Calculated properties

As2Se3 in the amorphous state, reaction As-Se + HF → As-F + H-Se of one molecule with one As-Se bond, in the product structure for one 2.49 Å bond of the attacked AsSe3 unit, selected for low transition-state energy, the leaving Se bridging 2 As at an angle of 90° | r2SCAN+rVV10 (remark: a learned potential made the glass) | Bader effective charge of the As being attacked: 1.03 e | partial charge (Bader) on the leaving Se: -0.04 e | q_Bader(F of the molecule): -0.72 e | Bader charge of the transferred hydrogen: -0.06 e